Calculated properties

Crystal & Symmetry & System & Theory & Remark & Result \\
\hline
orthorhombic TiNiAl$_4$ & #38 & +3% shear strain between [100] and [001] & DFT-PBE & - & density of states within about 0.2 eV of the Fermi level 0.536 states/eV per atom; energy relative to the unstrained cell 3.562 meV/atom; shear stress 2.590 GPa \\
RuSnBa2O6 & Fm-3m, cubic & - & LDA (VWN) & - & density of states within about 0.2 eV of the Fermi level 0.460 states/eV per atom; spin polarisation near the Fermi level -84.44 %; largest spin moment on one atom 1.234 μB \\
TiSSe & - & 2D form, +2.4% biaxial strain in its plane & DFT (LDA) & - & density of states within about 0.2 eV of the Fermi level 0.223 states/eV per atom; energy relative to the unstrained cell 8.734 meV/atom; mean in-plane stress, positive in tension 1.893 N/m \\
orthorhombic PdAuSn$_8$ & #21 & - & WC & - & density of states within about 0.2 eV of the Fermi level 0.418 states/eV per atom \\
orthorhombic Fe$_2$Co$_3$PdNi$_2$ & #25 & +3.6% shear strain between [001] and [010] & DFT-PBE & - & density of states within about 0.2 eV of the Fermi level 0.780 states/eV per atom; spin polarisation near the Fermi level -59.89 %; largest spin moment on one atom 2.838 μB; energy relative to the unstrained cell 6.119 meV/atom; shear stress 4.614 GPa \\
hexagonal tantalum arsenide (TaAs) & #187 & +3% biaxial strain in the (0001) plane, other dimensions held & DFT-PBE & - & density of states within about 0.2 eV of the Fermi level 0.173 states/eV per atom; mean Fermi velocity 3.571 10⁵ m/s; energy relative to the unstrained cell 31.40 meV/atom; mean in-plane stress, positive in tension 8.979 GPa \\
hexagonal ordered CuS$_{0.5}$Se$_{0.5}$ & #187 & - & DFT (r2SCAN) & - & density of states within about 0.2 eV of the Fermi level 0.721 states/eV per atom; mean Fermi velocity 4.351 10⁵ m/s \\
tetragonal platinum dibismuthide (PtBi$_2$) & #139 & +2% biaxial strain in the (001) plane, other dimensions held & PBE+D3(BJ) & - & density of states within about 0.2 eV of the Fermi level 0.467 states/eV per atom; energy relative to the unstrained cell 10.25 meV/atom; mean in-plane stress, positive in tension 3.111 GPa \\
trigonal Ag$_2$Cl & #164 & - & r²SCAN+rVV10 & - & density of states within about 0.2 eV of the Fermi level 0.160 states/eV per atom; mean Fermi velocity 9.015 10⁵ m/s \\
PtZnAl & F-43m & - & rSCAN & - & density of states within about 0.2 eV of the Fermi level 0.377 states/eV per atom; mean Fermi velocity 10.25 10⁵ m/s \\
cubic trinickel silicide (Ni$_3$Si) & #221 & on the lattice of Ni3Ge & DFT (LDA) & doubtful & density of states within about 0.2 eV of the Fermi level 0.464 states/eV per atom \\
monoclinic OsIrSe$_4$ & #10 & - & rVV10 & - & density of states within about 0.2 eV of the Fermi level 0.996 states/eV per atom \\